First-principles data

Within r²SCAN, neutral antisite Sc on the Ti sublattice (Sc_Ti) (site 1 of 2) in orthorhombic Sc1 Ti3 in Pmmn, no. 59 (32-site supercell, μ_Ti at the Ti-rich limit) is found to have a defect formation energy of 0.02 eV.
Within PET-OMat-S (machine-learned potential), neutral antisite Ge on the S sublattice (Ge_S) (site 3 of 4) in monoclinic Ge1 K1 La1 S4 in P21, no. 4 (28-atom host supercell, chemical potentials taken from the elemental phases) is found to have a defect formation energy of 3.53 eV.
The neutral La vacancy (V_La) in rhombohedral La2 Mg1 Mo1 O6 in R-3, no. 148 (30-atom host supercell, chemical potentials taken from the elemental phases) was studied in r2SCAN+D3(BJ)-ATM (remark: doubtful: it includes the strain energy of another functional's geometry), where its defect formation energy equals 5.38 eV.
A neutral Mo-on-Se antisite (site 4 of 4) in WMoSe4 in R3m (24-atom cell, from the pure elements) was studied in r2SCAN+rVV10, where its defect formation energy equals 4.96 eV.
Within r²SCAN, the neutral N vacancy (V_N) (next to 3 Sc and 3 Y) in rhombohedral Al1 N4 Sc2 Y1 in R-3m, no. 166 (32-atom host supercell, chemical potentials taken from the elemental phases) is found to have a defect formation energy of 4.19 eV.
Within r2SCAN+D3(BJ), the neutral In vacancy (V_In) (site 1 of 2) in tetragonal In3 Sn1 in P4/mmm, no. 123 (32-site supercell, μ_In at the In-rich limit) (remark: doubtful) is found to have a defect formation energy of 0.30 eV.
The neutral Pt vacancy (V_Pt) (next to 2 Fe, 7 Ni and 3 Pt) in monoclinic Fe2 Ni5 Pt5 in C2/m, no. 12 (36-atom host supercell, chemical potentials taken from the elemental phases) was studied in MACE-MPA-0 (machine-learned potential), where its defect formation energy equals 1.78 eV.
Neutral antisite Cd on the Pb sublattice (Cd_Pb) (site 1 of 3) in triclinic Cd1 Pb3 S1 Se3 in P1, no. 1 (32-atom host supercell, chemical potentials taken from the elemental phases) was studied in PBEsol, where its defect formation energy equals 0.21 eV.
Within r2SCAN+D4, the neutral Cu vacancy (V_Cu) in tetragonal Ag1 Al2 Cu2 in P4/mbm, no. 127 (40-atom host supercell, chemical potentials taken from the elemental phases) is found to have a defect formation energy of 0.42 eV.
Within N12, the neutral Te vacancy (V_Te) (4-fold site) in orthorhombic Cd1 Cs1 La1 Te3 in Cmcm, no. 63 (36-atom host supercell, chemical potentials taken from the elemental phases) is found to have a defect formation energy of 2.41 eV.
A neutral H interstitial in Y6Al2N in Fm-3m (36-atom cell, from the pure elements) was studied in r2SCAN+D3(BJ), where its defect formation energy equals -0.95 eV.
Within PET-OMat-S (machine-learned potential), the neutral Ga vacancy (V_Ga) (site 1 of 8) in triclinic ordered GaP0.625As0.375 in P1, no. 1 (32-atom host supercell, chemical potentials taken from the elemental phases) is found to have a defect formation energy of 4.00 eV.
Within HSE06, the neutral Ti vacancy (V_Ti) (next to 3 C, 2 N and 1 O) in rhombohedral C4 N3 O1 Ti8 in R-3m, no. 166 (32-atom host supercell, chemical potentials taken from the elemental phases) (remark: doubtful: it includes the strain energy of another functional's geometry) is found to have a defect formation energy of 5.15 eV.
The neutral Y vacancy (V_Y) (next to 2 As, 1 P and 3 Te) in triclinic As2 P1 Te3 Y6 in P-1, no. 2 (36-atom host supercell, chemical potentials taken from the elemental phases) was studied in r²SCAN, where its defect formation energy equals 2.61 eV.
The neutral O vacancy (V_O) (next to 2 Nb) in trigonal Ba3 Li1 Nb2 O9 in P-3m1, no. 164 (45-atom host supercell, chemical potentials taken from the elemental phases) was studied in BEEF-vdW (remark: doubtful: it includes the strain energy of another functional's geometry), where its defect formation energy equals -0.12 eV.
The neutral Sn vacancy (V_Sn) in a sheet of Nb1 S6 Sn2 (36-atom host supercell, chemical potentials taken from the elemental phases) was studied in r2SCAN+D3(BJ)-ATM, where its defect formation energy equals 3.34 eV.
Neutral antisite Al on the Ru sublattice (Al_Ru) in tetragonal Al2 Pt1 Ru1 in P4/mmm, no. 123 (32-atom host supercell, chemical potentials taken from the elemental phases) was studied in HSE06 (remark: doubtful: it includes the strain energy of another functional's geometry), where its defect formation energy equals 2.89 eV.
Within HSE06, the neutral Ca self-interstitial (Ca_i) in hexagonal Ca1 Cu2 Pt3 in P6/mmm, no. 191 (36-atom host supercell, chemical potentials taken from the elemental phases) (remark: doubtful: it includes the strain energy of another functional's geometry) is found to have a defect formation energy of -0.13 eV.
Within SOGGA, the neutral In vacancy (V_In) (site 3 of 5) in tetragonal Cu1 In7 La2 in P4mm, no. 99 (30-atom host supercell, chemical potentials taken from the elemental phases) (remark: doubtful: it includes the strain energy of another functional's geometry) is found to have a defect formation energy of 0.06 eV.
A neutral As vacancy (site 1 of 2) in Ga3N2As in P3m1 (36-atom cell, from the pure elements) was studied in LDA (remark: doubtful: it includes the strain energy of another functional's geometry), where its defect formation energy equals -1.59 eV.
The neutral Pt vacancy (V_Pt) (5-fold site) in tetragonal Al4 Mn1 Pt3 Y2 in P-4m2, no. 115 (30-atom host supercell, chemical potentials taken from the elemental phases) was studied in vdW-DF2 (remark: doubtful: it includes the strain energy of another functional's geometry), where its defect formation energy equals 2.91 eV.
Within r²SCAN, a neutral interstitial C atom (C_i) in monoclinic N1 O3 Zr8 in C2/m, no. 12 (36-atom host supercell, chemical potentials taken from the elemental phases) is found to have a defect formation energy of -1.32 eV.
Neutral antisite In on the Ga sublattice (In_Ga) in tetragonal ordered In0.5Ga0.5As in P-4m2, no. 115 (32-atom host supercell, chemical potentials taken from the elemental phases) was studied in PET-OMat-S (machine-learned potential), where its defect formation energy equals 0.19 eV.
Within r²SCAN, a neutral interstitial B atom (B_i) in monoclinic Au2 Ba3 In7 in C2/m, no. 12 (36-atom host supercell, chemical potentials taken from the elemental phases) (remark: doubtful: it includes the strain energy of another functional's geometry) is found to have a defect formation energy of 2.49 eV.
The neutral Ba vacancy (V_Ba) (next to 4 Ba and 4 Sr) in orthorhombic ordered Ba0.75Sr0.25 in Cmcm, no. 63 (32-site supercell, μ_Sr at the Sr-rich limit) was studied in HSE06 (remark: doubtful: it includes the strain energy of another functional's geometry), where its defect formation energy equals 1.00 eV.
Within r²SCAN, a neutral interstitial N atom (N_i) in orthorhombic Ge1 Si2 Ti5 in Fmmm, no. 69 (32-atom host supercell, chemical potentials taken from the elemental phases) is found to have a defect formation energy of -1.27 eV.
The neutral Ba vacancy (V_Ba) in tetragonal B2 Ba1 Ir2 in I4/mmm, no. 139 (25-atom host supercell, chemical potentials taken from the elemental phases) was studied in TM (remark: doubtful: it includes the strain energy of another functional's geometry), where its defect formation energy equals 3.46 eV.
Within PBEsol, the neutral Pd vacancy (V_Pd) (site 4 of 5) in tetragonal Mg1 Mn1 Pd14 in P4/mmm, no. 123 (32-atom host supercell, chemical potentials taken from the elemental phases) is found to have a defect formation energy of 1.55 eV.
Within PET-OMAD-S (machine-learned potential), the neutral Sr vacancy (V_Sr) in tetragonal Au3 Ga4 Sr2 Zn1 in P-4m2, no. 115 (40-atom host supercell, chemical potentials taken from the elemental phases) is found to have a defect formation energy of 3.20 eV.
Within r²SCAN, a neutral K vacancy (16-fold site) in K7TaAs4 in Pmn21 (24-atom cell, from the pure elements) is found to have a defect formation energy of 1.10 eV.
A neutral Pt interstitial in Sr4PtAg in P4/mmm (24-atom cell, from the pure elements) was studied in r²SCAN, where its defect formation energy equals -2.09 eV.
Neutral antisite Sc on the Se sublattice (Sc_Se) (site 1 of 3) in triclinic Sc5 Se5 Te1 in P-1, no. 2 (33-atom host supercell, chemical potentials taken from the elemental phases) was studied in HSE06 (remark: doubtful: it includes the strain energy of another functional's geometry), where its defect formation energy equals 3.61 eV.